- indium selenide InSe, 2D form, uniaxial strain of +1.2% in the sheet plane, transverse to the shortest primitive vector: PBE mean NN distance 2.677 angstrom, height difference Δz between the highest and lowest atoms 5.356 angstrom, shortest In–X distance (X in the first shell) 2.677 angstrom, distance from indium to the furthest atom in its first coordination sphere 2.817 angstrom, resulting in-plane strain in the transverse direction -0.312 %